crystal & space group & functional & elastic constant C11 [GPa] & elastic constant C12 [GPa] & elastic constant C13 [GPa] & elastic constant C33 [GPa] & elastic constant C44 [GPa] \\
\hline
Al₃CuAg & #156 & EAM (force field) & 55.00 & 94.17 & 60.58 & 120.1 & 5.38 \\